Na2Ca5I12 (space group C2/m) by Boltzmann equation in r2SCAN => fractional contribution of intermode tunnelling to κ_ph at T = 300 K from the phonon Boltzmann equation in r2SCAN 15 %, isotropic average of the lattice thermal conductivity at 300 K at the r2SCAN level 0.85 W/(m K), lattice thermal conductivity anisotropy ratio κ_max/κ_min at 300 K (BTE, r2SCAN) 6.45, κ_lat along the lowest-conductivity axis (T = 300 K, BTE, r²SCAN) 0.21 W/(m K), average phonon linewidth-to-frequency ratio at 300 K from the Boltzmann transport equation with r2SCAN 4.2 %